Calculated properties

r²SCAN run on MgIn5Ga2 intermetallic (No. 139) finished: number of electrons in occupied 5s states per In atom = 1.3, normalized first moment of the occupied In 5s projected density of states about E_F = -4.86 eV, number of electrons in occupied 5p states per In atom = 1.9, normalized first moment of the occupied In 5p projected density of states about E_F = -3.56 eV, number of electrons in occupied 4s states per Ga atom = 1.4, normalized first moment of the occupied Ga 4s projected density of states about E_F = -4.96 eV
r²SCAN run on TmRhSn intermetallic (No. 189) finished: real part of the dielectric constant at a wavelength of 633 nm = 9.4, imaginary part of the relative permittivity at 633 nm = 13